Calculated properties

low quartz (SiO₂), Mg_Si-N_O, charge +1, spin 1, about C1 symmetry
functional: r2SCAN on HSE06 geometries
remark: such values missed their lab check; not corrected for spin contamination
electron spin dipole-dipole part of the fine-structure parameter D: 41167 MHz
absolute value of the rhombic ZFS parameter E (spin-spin part): 349 MHz

am-InGaZnO₄, In atom (bonded to 6 O at 2.07 to 2.42 Å), defect-free, quenched sample 1
functional: r²SCAN
remark: such values missed their lab check, which had only other elements; a learned potential made the glass
QCC C_Q for In-115: 120 MHz
quadrupolar asymmetry parameter ηQ: 0.46